{"compound": "monoclinic K₂TiS₃", "space_group": "C2/c", "method": "r2SCAN+rVV10", "mean atomic volume [Å³/atom]": 25.9}
{"compound": "cubic LiSr₂RhH₆", "space_group": "Fm3̄m", "method": "GGA-PBEsol", "mean atomic volume [Å³/atom]": 11.0}
{"compound": "rhombohedral Ba₃Zn₂As₂O₂", "space_group": "R3̄m", "method": "r²SCAN", "mean atomic volume [Å³/atom]": 23.5}
{"compound": "trigonal PdZr₃S₆", "space_group": "P31m", "method": "r²SCAN", "mean atomic volume [Å³/atom]": 21.8}